DFT results

Mg2TiRh5B2 [P4/mbm], (110) slab, terminated by a half layer of Ti, with MgRh2 beneath by DFT-r2SCAN → surface energy per unit area 2.3 J/m^2
MgGa2V3O8 [C2/m], (110) slab, Ga-terminated, with 3 O beneath, from the bulk band edges by DFT-HSE06 → ionization energy 5.3 eV